Computed values

formula	space group	case	method	remark	result
bixbyite In2O3	Ia-3	Mn on In's site, charge 0, spin 2, on the In site with 6 O at a mean 2.19 Å, about C2 symmetry, nucleus: In with 6 O at 2.10 to 2.23 Å, 3.87 Å from the atom with the most spin, mean of 2 alike	DD-PBE0 on HSE06 geometries	the sign means little, as η is near 1	¹¹⁵In nuclear quadrupole coupling constant 133 MHz
InGaZnO4	P2/m	Tc on Ga's site, Ga and Zn ordered in rows, charge +2, spin 1, about Cs symmetry, nucleus: In with 6 O at 2.13 to 2.26 Å, 3.67 Å from the atom with the most spin, mean of 2 alike	HSE06 hybrid DFT	the sign means little, as η is near 1	¹¹⁵In nuclear quadrupole coupling constant 157 MHz; η$_{Q}$ 0.96